Calculated properties

bare Mo(110) versus amorphous Si3N4 with 4.3 NH2 and 4.3 NH per nm², initial uptake of bis(ethylbenzene)molybdenum after the inhibitor bis(dimethylamino)dimethylsilane (100 Pa; a full layer wherever it stays), precursor at 10 Pa; transition-state theory on r2SCAN+rVV10 (no better than guessing on published processes) (remark: this method missed its lab check on sticking probabilities; first steps on ideal surfaces, not a film's selectivity; one patch of a glass that a learned potential made; the slab has a lower form; this approach missed its lab check on selectivity; uptake on Mo(110) may be too high; uptake on Si3N4 is rough); orders of magnitude by which uptake on Mo(110) is faster than on Si3N4 at 150 °C: 8.0; orders of magnitude by which uptake on Mo(110) is faster than on Si3N4 at 250 °C: 6.7; orders of magnitude by which uptake on Mo(110) is faster than on Si3N4 at 350 °C: 5.7